r2SCAN+rVV10 predicts that a polar o-phase (Pca21) Hf₀.₅Zr₀.₅O₂ (001) film with 4 layers of metal ions and vacuum on both sides (c-axis polarization, alternating hafnium and zirconium planes, uptake of 1 OH⁻ per 26 Å² on the positive face and as many H⁺ on the negative face) (remark: not checked against measurements) has a mean bond distance from O to its 2 nearest-neighbor cations at the surface the polarization points toward of 2.00 Å, a mean QTAIM charge of O with 2 nearest-neighbour cations at the polarisation's positive face of -1.29 e, a mean bond distance from O to its 4 nearest-neighbor cations at the surface the polarization points toward of 2.21 Å, a mean QTAIM charge of O with 4 nearest-neighbour cations at the polarisation's positive face of -1.36 e, an average M–(μ_2-OH) bond length at the P+ surface of 2.24 Å and a Bader charge averaged over OH species bonded to 2 cations at the surface with positive bound charge of -0.71 e.
r2SCAN+rVV10 predicts that a polar o-phase (Pca21) HfO₂ (101) film with 8 layers of metal ions and vacuum on both sides (polar axis ∥ c, biaxial strain ε = +3%, 1 × (OH⁻ on the +P face, H⁺ on the −P face) added per 39 Å² surface cell) (remark: not checked against measurements) has a mean bond distance from O to its 2 nearest-neighbor cations at the surface the polarization points toward of 1.98 Å, a mean QTAIM charge of O with 2 nearest-neighbour cations at the polarisation's positive face of -1.23 e, a mean bond distance from O to its 3 nearest-neighbor cations at the surface the polarization points toward of 2.12 Å, a mean QTAIM charge of O with 3 nearest-neighbour cations at the polarisation's positive face of -1.31 e, an average cation–OH bond length for 1-fold coordinated OH on the positive polar surface of 1.93 Å and a ⟨q_Bader⟩ for OH coordinated by 1 cation on the positive polar face of -0.63 e.
r2SCAN+rVV10 predicts that a polar o-phase (Pca21) ZrO₂ (010) film with 2 layers of metal ions and vacuum on both sides (in-plane variable-cell relaxation, area A taken as cut, bare surfaces, polar axis ∥ [001]) (remark: not checked against measurements; the film left that phase as it relaxed, and what it became depends on the search) has a mean cation–O bond length for 2-coordinate O at the surface of 1.96 Å, an avg. Bader charge of surface O (CN = 2) of -1.23 e, a mean cation–O bond length for 4-coordinate O at the surface of 2.23 Å and an avg. Bader charge of surface O (CN = 4) of -1.38 e.